Simulation summary

- Nb$_8$C$_3$N$_3$ in C222: DFT (LDA) mean nearest-neighbour (NN) distance of carbon for a coordination number of 6 2.178 Å
- Hf$_3$C$_2$N in Immm: DFT-PBE mean nearest-neighbour (NN) distance of carbon for a coordination number of 6 2.302 Å
- Zr$_3$HfC$_2$N$_2$ in Cmmm: DFT-PBE mean nearest-neighbour (NN) distance of carbon for a coordination number of 6 2.320 Å
- Hf3Nb5C2N6 in Amm2: DFT-r2SCAN mean nearest-neighbour (NN) distance of carbon for a coordination number of 6 2.208 Å
- W$_2$Ta$_2$C$_3$N in Fmm2: DFT-PBEsol mean nearest-neighbour (NN) distance of carbon for a coordination number of 6 2.214 Å